Computed values

crystal; symmetry; theory; result
Fe₂NiCu; P4mm, tetragonal; r²SCAN; formation energy from the elements 0.03 eV atom⁻¹
C32H36N2O4S2; P-1; r2SCAN+rVV10 shifted to the HSE06 gap; "static refractive index n(0) 1.85; high-frequency relative permittivity 3.43; n at 589 nm 2.00; birefringence in the long-wavelength limit 0.526; Δn(589 nm) 0.835; E_onset (direct absorption, α = 1/μm) 2.87 eV"
Ba₂(CN₂)ICl; Cm, monoclinic; r2SCAN+rVV10 shifted to the HSE06 gap; "static refractive index n(0) 1.81; high-frequency relative permittivity 3.27; n at 589 nm 1.85; birefringence in the long-wavelength limit 0.198; Δn(589 nm) 0.218; reciprocal dispersive power 31"
Li5Ni3Mn2O10; P-1; r2SCAN+U; energy offset ΔE to the next same-spin valence band 0.01 eV